Calculated properties

r2SCAN meta-GGA run on SrPdIn₂ (Cmcm, #63) finished: volume = 24.7 Å³ per atom